With ωB97M-V/SMD//B3LYP-D4, we obtain for the silicon nitride cluster model Si(NH2)F2-NH2 in the second intermediate state of its Si–N bond-breaking reaction with aqueous OH⁻ (3 further explicit waters, etchant at 1 mol/L, associative path; at this point: adduct) a Si-N Wiberg bond order (bond to the leaving group) of 0.42, an intrinsic atomic orbital charge on the central Si of 1.89 e, an intrinsic atomic orbital charge on the leaving N of -0.78 e and a Si-O Wiberg bond order (new bond) of 0.76.

With ωB97M-V/SMD//B3LYP-D4, we obtain for the fourth intermediate in the aqueous cleavage of the Si-N bond of Si(NH2)3-NH2 (a cluster model of silicon nitride) by water (helped by acetic acid) (3 further explicit waters, etchant at 1 mol/L, associative path; at this point: adduct) a Si-N Wiberg bond order (bond to the leaving group) of 0.83, an intrinsic atomic orbital charge on the central Si of 1.74 e, an intrinsic atomic orbital charge on the leaving N of -1.04 e and a Si-O Wiberg bond order (new bond) of 0.70.